{"formula": "the gas-phase dissociation Fe(dmbd)(CO)3⁺ → Fe(CO)3⁺ + dmbd", "case": "dmbd: 2,3-dimethylbutadiene", "xc": "ωB97M-V//ωB97X-D3(BJ)", "remark": "not checked against measurements; far from the other functionals; the double hybrid and the other functionals disagree", "fragmentation energy at 0 K [eV]": 1.99}
{"formula": "gas-phase dissociation ZrCl(NMe2)⁺ → ZrCl + NMe2⁺ (rearranged)", "xc": "ωB97M-V//ωB97X-D3(BJ)", "remark": "not checked against measurements; a ground state's spin is unsure", "fragmentation energy at 0 K [eV]": 3.59}